First-principles data

crystal; symmetry; case; theory; density of states within about 0.2 eV of the Fermi level [states/eV per atom]
AuWTa; P4/nmm, no. 129; -; SCAN+rVV10; 0.663
CuPd2 (110); I4/mmm, no. 139; 9.6 Å film; r2SCAN; 1.120